DFT results

Q: What does DFT (r2SCAN) give for Cs2F7Tc (No. 129)?
A: The volume is 22.2 Å³ per atom.

Q: What does DFT (r2SCAN) give for AsSSe (No. 152)?
A: The volume is 30.1 Å³ per atom.

Q: What does DFT-PBE give for FeRu2Ti (No. 225)?
A: The volume is 13.9 Å³ per atom.

Task: estimate the DFT (r2SCAN) result for CuLi5PbTl2 (No. 65).
Answer: volume 19.0 Å³ per atom